{"compound": "SiO2 (silica)", "space_group": "P3_121, trigonal", "system": "α-quartz structure, in compression along [10-10], other stresses relaxed", "method": "r2SCAN", "Si-O bond length (most elongated or least shortened bond) under a compressive strain of 0% [Å]": 1.617, "Si-O bond length (most elongated or least shortened bond) under a compressive strain of 0.8% [Å]": 1.617, "Si-O bond length (most elongated or least shortened bond) under a compressive strain of 2% [Å]": 1.617, "Si-O bond length (most elongated or least shortened bond) under a compressive strain of 4% [Å]": 1.617, "Si-O bond length (most elongated or least shortened bond) under a compressive strain of 6% [Å]": 1.617, "Si-O bond length (most elongated or least shortened bond) under a compressive strain of 8% [Å]": 1.618}